With PBEsol, we obtain for m-phase ZrO2 with P21/c symmetry (-3% biaxial strain relative to the polar phase's (011) plane, lowest-energy orientation for this phase) (remark: not checked against measurements) a tr(ε^S)/3 (static, relative) of 21.5, a static permittivity normal to the film (at fixed strain, with its long axis at about 45° to the film's normal, its twofold axis in the film's plane and the normal within its acute angle) of 20.2, an ε∞ (mean) of 5.28, a smallest eigenvalue of the static εr tensor at zero strain change of 17.6, an intermediate principal value of the clamped static dielectric tensor of 21.5 and a largest principal static dielectric constant at fixed strain of 25.5. Calculations on an SnS-type monolayer of SnSe (at +2% strain along the armchair axis with the other axis held, relaxed from a polar start) with LDA (remark: not checked against measurements) yield an armchair 2D stress σac (positive = tensile) of 0.72 N/m and a zigzag 2D stress σ_zig (positive = tensile) of 0.52 N/m. With transition-state theory on rev-vdW-DF2//r²SCAN+rVV10, we obtain for the etch step (*Ge)(*GeH)(*Si)SiH + H2O(g) → (*GeH)(*Si)SiH(OH) + *GeH (H2O breaking the Si-Ge back bond) on (2×1)-reconstructed Si0.5Ge0.5(100) surface with each dimer atom terminated by one hydrogen atom (central Si, starting bonds to H/Si/Ge/Ge = 1.49/2.36/2.40/2.45 Å, dissociation of the 2.40 Å bond, 1.22 nm² per cell) (remark: r2SCAN+rVV10 missed its lab check on barriers; one random arrangement of the alloy) a log₁₀[r(1 Torr, 25 °C)/s⁻¹] for reaction from the gas phase (r per free site) of -16.0, a log₁₀[r(1 Torr, 250 °C)/s⁻¹] for reaction from the gas phase (r per free site) of -8.2, a log₁₀[r(1 Torr, 600 °C)/s⁻¹] for reaction from the gas phase (r per free site) of -3.9, a common logarithm of the rate coefficient in s⁻¹ for crossing the barrier from the adsorbed state at 25 °C of -10.3 and a common logarithm of the rate coefficient in s⁻¹ for crossing the barrier from the adsorbed state at 250 °C of -1.3. With r²SCAN+rVV10, we obtain for 1,3-dimethylimidazol-2-ylidene adsorbed on bare Cu(111) (undissociated, 1.14 molecules/nm²) a sum of the net atomic Bader charges over the adsorbate of 0.11 e and an adsorption-induced work function change of -2.06 eV. Calculations on randomly placed interstitial H atoms in Al3Sc [Pm-3m] (2.9 per 100 lattice sites, begun on the site that a learned potential chose, atoms at rest, averaged over directions) with PBEsol + Kubo-Greenwood (remark: not checked against measurements; the interstitials may not be on their most stable site; another site could change it twofold or more) yield a residual resistivity ρ0 of 10.4 μΩ cm and a residual electrical resistivity normalized by defect concentration of 3.6 μΩ cm per % of sites. With DD-RSH-CAM, we obtain for interstitial Cu in zinc-blende GaAs [F-43m] a shortest Cu–As bond length, q = +1 of 2.41 Å. Calculations on the reaction [C2H3O2]* + Ru(tmm)(CO)3 → [C2H3O2]Ru(tmm)(CO)2* + CO (Ru(tmm)(CO)3 = tricarbonyl(trimethylenemethane)ruthenium) at a full inhibitor layer of acetic acid (bound by AcOH + OH* → C2H3O2* + H2O; 5.6 per nm²), less one molecule per cell, on Cu2O(100) surface bearing 5.6 bridging OH groups per nm², representing the native oxide of copper (1.43 nm² surface unit cell, gas-phase pressure of 10 Pa) with transition-state theory on rev-vdW-DF2//r²SCAN+rVV10 (remark: not checked against measurements; an unconfirmed saddle; with estimated vibrations) yield a lg(r_net / s⁻¹) per site, competing pathways excluded, T = 150 °C of -20.2, a lg(r_net / s⁻¹) per site, competing pathways excluded, T = 250 °C of -16.6 and a lg(r_net / s⁻¹) per site, competing pathways excluded, T = 350 °C of -14.1. With PBEsol, we obtain for the band of the symmetric Ti-O stretch of O bonded to three Ti (mixed with the motion of the slab's own bonds; the 3rd highest in wavenumber of 3 such; 2 modes per cell) on TiN(111), with a full layer of O in the places of the next N (cell area 0.9 nm²) (remark: not checked against measurements; an idealized termination; less sure, as it couples to atoms that were held) an IR intensity per cell with the field normal to the surface of 0.0 km/mol. With HSE06 on r²SCAN geometries, we obtain for a Zn atom (neighbours O at 1.87, 1.95 and 2.00 Å; nearest metal In at 3.02 Å; 2.02 Å from the defect) at an O vacancy (charge +1; the missing O was bonded to 2 In, 1 Ga and 1 Zn; nearest metals Ga at 1.7 Å, Zn at 2.0 Å, In at 2.5 Å, In at 2.9 Å and Ga at 3.2 Å) in InGaZnO4 in a low-density amorphous state at 5.53 g/cm³ (remark: a learned potential made the glass; this form is never the stable one in HSE06) a site-projected s spin magnetisation (PAW sphere) of 0.020 electrons, an on-site p spin magnetisation within the PAW radius of 0.025 electrons and a d-orbital spin population in the atom's PAW sphere of 0.010 electrons. With HSE06 + Boltzmann transport with a constant mean free path, we obtain for SrNi3Ge2 (strontium nickel germanide) [P63/mmc, No. 194] (r2SCAN-relaxed structure) (remark: the same calculation in r2SCAN missed its lab check; so anisotropic that a polycrystal's value can lie far from the mean) a low-field Hall coefficient R0 for H ∥ a at T = 295 K of 5.87 ×10⁻¹⁰ m³/C, a low-field ordinary Hall coefficient RH at 295 K for B ∥ c of 0.306 ×10⁻¹⁰ m³/C and a directionally averaged low-field Hall coefficient R0 at T = 295 K of 4.01 ×10⁻¹⁰ m³/C. Calculations on an ordered monolayer of the phosphonic acid C12H24F3O3P (R-PO(OH)2 → RPO3H* + ½ H2, R = 12,12,12-trifluorododecyl) on clean Ru(0001) (surface density 4.54 molecules per nm², 2 in each cell) with BEEF-vdW on rev-vdW-DF2 geometries (remark: this kind of calculation missed its lab check; such changes were mostly too negative) yield an overlayer-induced change in work function ΔW of -0.96 eV. With ωB97M-V/SMD//B3LYP-D4, we obtain for the H3O⁺-assisted aqueous reaction of HF with the low-k SiOCH model cluster Si(CH3)(OH)2-OH that breaks the Si–O bond (extra explicit H2O: 3, etchant: 1 mol/L, preassociated, mechanism: associative) (remark: this method missed its lab check; the change with temperature is unreliable) a Gibbs free energy of activation ΔG‡ at 80 °C for the greatest climb from the reactants or any previously reached minimum of 76.2 kJ mol⁻¹ and a log10 of the per-bond transition state theory rate in s⁻¹ at 80 °C with 1 M preformed etchant complex of 1.6. Calculations on gaseous InBr2I (name: dibromoiodoindium) with binary-encounter-Bethe (BEB) theory on Hartree-Fock orbitals with an ωB97M-V threshold (remark: not checked against measurements) yield a total ionization cross section at an incident electron energy of 70 eV of 16.0 Å², a total ionization cross section at an incident electron energy of 100 eV of 15.0 Å², a total ionization cross section at an incident electron energy of 200 eV of 11.4 Å², a total ionization cross section at an incident electron energy of 500 eV of 6.57 Å² and a total ionization cross section at an incident electron energy of 1000 eV of 3.96 Å². Calculations on the reaction N-H* + HfCpCl3 → N-Hf(C5H5)Cl2* + HCl (HfCpCl3 = trichloro(cyclopentadienyl)hafnium) at a full inhibitor layer of acetic acid (bound by AcOH + NH2* → C2H3O2* + NH3; 4.3 per nm²) on amorphous Si3N4 with 4.3 NH2 and 4.3 NH per nm² (1.16 nm² cell, gas at 10 Pa) with transition-state theory on ωB97M-V//r²SCAN+rVV10 (remark: not checked against measurements; its edge-sharing tetrahedra may be unusually reactive; one patch of a glass that a learned potential made; the slab has a lower form; with estimated vibrations) yield a log10 of the first-order rate constant for reaction of the adsorbed species, in s⁻¹, at 250 °C of -5.1. Calculations on a free-standing 1.56 nm diameter [100] nanowire of Au [Fm-3m] (45 atoms per repeat) with RPBE on rescaled r²SCAN geometries yield a N(EF) of 0.258 states/(eV atom). Calculations on an O atom (neighbours Ga at 1.87 Å (which has 4 O), Zn at 1.98 Å (4 O), Zn at 1.99 Å (4 O), In at 2.54 Å (4 O); 3.35 Å from the defect) at an O vacancy (charge 0; the missing O was bonded to 2 In and 1 Ga; nearest metals Ga at 1.5 Å, In at 1.8 Å, In at 2.5 Å, Ga at 3.4 Å and Zn at 3.5 Å) in In-Ga-Zn oxide (amorphous, 3:1:2 metal atomic ratio) with r2SCAN (remark: not checked against measurements; a learned potential made the glass; with the core hole its sign may differ) yield a ΔEB(O 1s, initial state) with respect to the pristine-film O average of 0.53 eV and an O 1s binding energy shift in the initial-state approximation, relative to the same atom without the defect of -0.43 eV. With B2GP-PLYP-D3(BJ)//ωB97X-D3(BJ), we obtain for gaseous Ni(NMe2)⁻ (triplet, anion of: (dimethylamido)nickel) (remark: the singlet is spin-contaminated, so the true gap is probably about twice this; a ground state's spin is unsure) a ΔE_elec(singlet − triplet) of -0.52 eV. With CCSD(T)//PBE0-D3(BJ), we obtain for the gas-phase reaction Cr(C6H6)(CO)3 → Cr(CO)3 + C6H6 (remark: not checked against measurements; a ground state's spin is unsure; the program warned about an electronic state) a bond dissociation enthalpy, ΔH_298 of 358.6 kJ mol⁻¹. Calculations on a Se atom (bonded to 3 W at 2.52 to 2.56 Å; 3.0 Å from the defect's centre; 1.8 Å into the monolayer WSe2 from the interface) at a Se vacancy (charge -2; 1.6 Å into the monolayer WSe2 from the interface) in a stack of a-HfO2 on monolayer WSe2 with r²SCAN ΔSCF on HSE06+D3(BJ) geometries (remark: atoms' shifts narrowly missed their lab check; one small model of the interface) yield a core-level Se 3d binding-energy shift (relative to the mean line inside the monolayer WSe2 without the defect) of -0.72 eV. Calculations on gaseous ZrCpBr2⁻ (triplet, anion of: dibromo(cyclopentadienyl)zirconium) with r²SCAN-D4//ωB97X-D3(BJ) (remark: the singlet is spin-contaminated, so the true gap may differ much; a ground state's spin is unsure) yield a ΔE_elec(singlet − triplet) of 0.15 eV. With transition-state theory on r²SCAN+rVV10, we obtain for the reaction [C5H13O2Si]* + Ru(PhEt)(Et-chd) → [C5H13O2Si]Ru(PhEt)* + Et-chd (Ru(PhEt)(Et-chd) = (1-ethyl-1,4-cyclohexadiene)(ethylbenzene)ruthenium) at a full inhibitor layer of trimethoxy(propyl)silane (bound by Si(nPr)(OMe)3 + H* → SiC5H13O2* + CH4O; 2.8 per nm²) on amorphous SiO2 with 4.1×10¹⁴ OH/cm² (1.45 nm² surface unit cell, gas-phase pressure of 10 Pa) (remark: not checked against measurements; from a constrained structure, not a true saddle; one patch of a glass that a learned potential made; the constraint may raise the top; the slab has a lower form; the true top may be higher; with estimated vibrations) a log10 of the reaction probability at 250 °C of -30.3. With HSE06 ΔSCF on r²SCAN+rVV10 geometries, we obtain for a surface Zn atom (bonded to 3 O, and to Cl of the adsorbate; 0.1 Å below the adsorbate-free surface's top heavy atom) beside the adsorbed product of the step MoO2Cl2 → MoO2Cl* + Cl* on bare wurtzite ZnO(10-10) (coverage 0.75 per nm²) (remark: its lab check passed, but had no case like this; the product may have lower forms) a Zn 2p3/2 binding energy shift relative to the substrate peak of 0.28 eV. With DD-PBE0 on r²SCAN geometries, we obtain for a single interstitial Cd atom in a-SiO2 (q = 0, mean over supercells) (remark: not checked against measurements; a learned potential made the glass) an overall barrier to travel 10 Å from the most stable position of 1.58 eV. Calculations on an O atom (neighbours Zn at 1.98 Å (which has 4 O), Zn at 2.01 Å (5 O), In at 2.13 Å (5 O), In at 2.24 Å (5 O); 2.95 Å from the defect) at an O vacancy (charge +1; the missing O was bonded to 4 In; nearest metals In at 2.2 Å, In at 2.3 Å, In at 2.4 Å, In at 2.5 Å and In at 3.2 Å) in In-Ga-Zn oxide (amorphous, 4:2:3 metal atomic ratio) with r2SCAN (remark: not checked against measurements; a learned potential made the glass; it may ionize in a larger cell; this form is never the stable one in HSE06) yield a ¹⁷O isotropic hyperfine coupling constant of -48.6 MHz, a ¹⁷O hyperfine principal value (smallest in magnitude) of -41.6 MHz, a ¹⁷O hyperfine principal value (intermediate in magnitude) of -42.1 MHz and a principal value of A(¹⁷O) with the largest magnitude of -62.1 MHz.